- AlMnPd2 (Fm-3m), constrained to the MnCu2Al lattice: DFT (PBEsol) (remark: without LO-TO splitting) highest phonon wavenumber at q = 0 (without LO–TO splitting) 336 1/cm
- lanthanum yttriate (P3m1), under 2.5 GPa: PET-OMat-S (machine-learned potential) (remark: without LO-TO splitting) highest phonon wavenumber at q = 0 (without LO–TO splitting) 488 1/cm
- HgZnS2 (P3m1), -1.6% uniaxial strain along [0001]: PW91 (remark: without LO-TO splitting) highest phonon wavenumber at q = 0 (without LO–TO splitting) 332 1/cm
- HfTiS4 (P-3m1), +2.4% uniaxial strain along [0001]: optB88-vdW (remark: without LO-TO splitting) highest phonon wavenumber at q = 0 (without LO–TO splitting) 351 1/cm